First-principles data

With MACE-MPA-0 (machine-learned potential), we obtain for Cs₂NaInBr₃Cl₃ (#42) (remark: doubtful: the cell and its end members may not have kept one structure) an energy of mixing from Cs2NaInCl6 and Cs2NaInBr6 in the Fm-3m structure of 5.784 meV/atom.
Calculations on Cs₂NaInBr₅Cl (#107) with DFT-LDA yield an energy of mixing from Cs2NaInCl6 and Cs2NaInBr6 in the Fm-3m structure of 2.505 meV/atom.